First-principles data

1. OH-terminated MgO(111) with a bridging OH density of 13.1 nm⁻², F atom (bonded to W; one of 6 alike) of intact adsorbed WF6, adsorbate coverage of 1.09 per nm²: r2SCAN ΔSCF on r2SCAN+rVV10 geometries (remark: not checked against measurements; at best metastable, as a reacted form is lower; a bond of the surface opens) initial-state part of the F 1s shift (relative to F bonded to W in gaseous WF6) -4.96 eV
2. clean α-Al₂O₃(0001) slab, F atom (bonded to S, and to Al of the surface) of intact adsorbed SF4, adsorbate coverage of 0.73 per nm²: r2SCAN ΔSCF on r2SCAN+rVV10 geometries (remark: not checked against measurements; partly dissociated, with a bond stretched by over 18%; at best metastable, as a reacted form is lower) initial-state part of the F 1s shift (relative to F bonded to S in gaseous SF4, 1.66 Å from its heavy neighbour) 1.75 eV
3. Ge(100)(2×1) with 0.5 ML SH and 0.5 ML H paired on each dimer, with SH confined to one side of the row, F atom (in F5W; bonded to W; F-W 1.89 Å) of the adsorbed product of the step S-H* + WF6 → S-WF5* + HF, adsorbate coverage of 0.78 per nm²: r2SCAN ΔSCF on r2SCAN+rVV10 geometries (remark: not checked against measurements; the product may have lower forms) initial-state part of the F 1s shift (relative to F bonded to W in gaseous WF6) -1.60 eV
4. hydroxylated w-ZnO(101̄0), 3.0 OH_t + 3.0 OH_b + 3.0 H₂O per nm², F atom (in F5W; bonded to W) of the adsorbed product of the step O-H* + WF6 → O-WF5* + HF, adsorbate coverage of 0.75 per nm²: r2SCAN ΔSCF on r2SCAN+rVV10 geometries (remark: not checked against measurements; the product may have lower forms) initial-state part of the F 1s shift (relative to F bonded to W in gaseous WF6) -2.52 eV
5. bare Cu(111), F atom (bonded to Ta; F-Ta 1.84 Å) of intact adsorbed TaF5, coverage 1.14 per nm²: r2SCAN ΔSCF on r2SCAN+rVV10 geometries (remark: not checked against measurements) initial-state part of the F 1s shift (relative to F bonded to Ta in gaseous TaF5, a mean over 5 such atoms, after adding the adsorbate-free surface's work function) -0.15 eV
6. bare (100) face of TiN, F atom (bonded to C, and to Ti of the surface; one of 2 alike) of intact adsorbed CH2F2, adsorbate coverage of 0.86 per nm²: r2SCAN ΔSCF on r2SCAN+rVV10 geometries (remark: not checked against measurements) initial-state part of the F 1s shift (relative to F bonded to C in gaseous CH2F2, after adding the adsorbate-free surface's work function) 1.10 eV
7. fully CH₃-functionalized Si(111), one CH₃ per top-layer atom, F atom (bonded to C of the surface) of reacted ClF3 (split into ClF (with no bond to the surface), CH3F (with CH3 from the slab, with no bond to the surface) and F (on Si)), adsorbate coverage of 0.87 per nm²: r2SCAN ΔSCF on r2SCAN+rVV10 geometries (remark: not checked against measurements; other products may be lower) initial-state part of the F 1s shift (relative to F bonded to Cl in gaseous ClF3, a mean over 3 such atoms) -1.29 eV